{"compound": "non-crystalline InGaZnO₄ formed by cooling at 270 kelvin per picosecond", "system": "In atom (bonded to 6 O; 3.03 Å from the defect) at an O vacancy holding two H (charge 0; as two H on metals; the missing O was bonded to 1 In, 1 Ga and 2 Zn; nearest metals Ga at 1.8 Å, Zn at 2.0 Å, In at 2.2 Å, Zn at 2.3 Å and In at 3.6 Å)", "method": "HSE06 on r2SCAN geometries", "remark": "such values missed their lab check, which had only other elements; a learned potential made the glass", "C_Q(¹¹⁵In) [MHz]": 175}